Simulation summary

With DFT-r2SCAN, we obtain for Sn3AuSe2 (space group P4/nmm, no. 129) a ΔH_f of -0.19 eV atom⁻¹.
With DFT-r2SCAN, we obtain for Ag3Pt7 (space group Amm2, no. 38) a volume per atom of 15.8 A^3/atom.
Calculations on CdMg3Te4 (space group P-43m, no. 215) with HSEsol yield a volume per atom of 33.3 A^3/atom.
With DFT-r2SCAN, we obtain for CuLaSe2 (space group P21/c, no. 14) a shear elastic modulus of 33 GPa and an E of 85 GPa.
With DFT-r2SCAN, we obtain for the neutral sulfur vacancy (V_S) in Bi2Pt3S2 (space group I213, no. 199) a vacancy-induced change in total magnetic moment of 0.00 μ_B.
With DFT-r2SCAN, we obtain for MgCo6P4 (space group P-6m2) an elongation of the Wulff polyhedron of 1, an equilibrium morphology flatness of 1.14, a weighted surface energy of the Wulff shape of 1.733 J/m², a 5 nm particle formation energy of -0.384 eV atom⁻¹ and an equilibrium crystal shape (ECS) sphericity Ψ of 0.94.
With r2SCAN+rVV10, we obtain for Ru3YB2 (space group P6/mmm, no. 191) an elongation of the Wulff polyhedron of 1.02, an equilibrium morphology flatness of 1, a largest {hkl} Wulff area fraction of 25 %, a weighted surface energy of the Wulff shape of 2.64 J/m², a 5 nm particle formation energy of -0.239 eV atom⁻¹ and an equilibrium crystal shape (ECS) sphericity Ψ of 0.98.
Calculations on MnZrGe2 (space group P1, no. 1) (spin-unpolarized) with DFT-r2SCAN yield a ΔH_f of -0.34 eV atom⁻¹.
Calculations on BaC2O2N4·3H2O (space group P21/c, no. 14) with DFT-HSE06 yield a calculated direct gap E_g^dir of 5.92 eV.
With r2SCAN, against HSE06's band edges, we obtain for indium incorporated on the silicon sublattice (In_Si) in tetragonal silicon disulfide (space group I-42d, no. 122) an acceptor ionization energy of 0.97 eV and a distance of the deepest charge transition level from the closer band edge of 0.97 eV.
With r2SCAN, against HSE06's band edges, we obtain for interstitial Co in Al2SnO5 (space group Cmcm) a donor ionization energy of 0.81 eV, an acceptor ionization energy of 4.74 eV and a distance of the deepest charge transition level from the closer band edge of 2.13 eV.
Calculations on Hf3SiO8 (space group I-42m, no. 121) with DFT-HSE06 yield a calculated direct gap E_g^dir of 6.58 eV.
With DFT-PBEsol, we obtain for AlAuLu (space group P-62m, no. 189) a shear elastic modulus of 40 GPa and an E of 108 GPa.
With DFT-r2SCAN, we obtain for a (20-1) slab of Ga2RuNp (space group P21/m, no. 11) a specific surface energy of 1.38 J/m².
With DFT-r2SCAN, we obtain for a hydrogen interstitial (H_i) in Nb16Ba3O23 (space group Cmmm, no. 65) a binding energy E_b of one inserted H atom of 0.50 eV, a relaxation volume of one H interstitial of 1.1 Å^3 and a total magnetic moment of the cell with one extra H atom relative to the pristine cell of 0.00 μ_B.
Calculations on CuRh3Pr4 (space group Pmm2, no. 25) with r2SCAN+rVV10 yield a degree of current spin polarization (negative when minority-spin dominated) of 0.00 %, an rms Fermi velocity of 4.46 10⁵ m/s, a smallest principal value of the plasma frequency tensor of 3.46 eV, a resistivity–MFP product of 16.0 10⁻¹⁶ Ω m², a product of bulk resistivity and mean free path along the most favourable axis of 14.0 10⁻¹⁶ Ω m² and a (ρλ)_max (worst axis) of 20.2 10⁻¹⁶ Ω m².
With the study of doping limits (r2SCAN, against HSE06's band edges), we obtain for SnCdRb2Te4 (space group I-42m, no. 121) an n-type Fermi-level limit below E_C of -0.05 eV.
With DFT-r2SCAN, we obtain for interstitial O in Nb3AlC2 (space group P63/mmc) a binding energy E_b of one inserted O atom of 3.65 eV, a relaxation volume of one O interstitial of 2.7 Å^3 and a total magnetic moment of the cell with one extra O atom relative to the pristine cell of 0.00 μ_B.
With DFT-r2SCAN, we obtain for NbTi8Al7N16 (space group P-1, no. 2) a net magnetization of 0.00 Bohr magnetons per atom.
Calculations on Bi2Mn2Ba2O (space group P63/mmc, no. 194) with DFT-r2SCAN yield a shear elastic modulus of 26 GPa and an E of 65 GPa.
Calculations on Fe4MnSiB2 (space group I4/mcm, no. 140) with DFT-r2SCAN yield a shear elastic modulus of 128 GPa and an E of 317 GPa.
Calculations on Sn4Ga8Mg3PbN16 (space group I-4m2, no. 119) with r2SCANh yield a net magnetization of 0.00 Bohr magnetons per atom.
Calculations on Cu3KS2 (space group C2/m, no. 12) with r2SCAN+rVV10 yield a shear elastic modulus of 24 GPa and an E of 63 GPa.
Calculations on Cs2AgBiBr6 (space group Fm-3m) with optB86b-vdW yield a net magnetization of 0.00 Bohr magnetons per atom.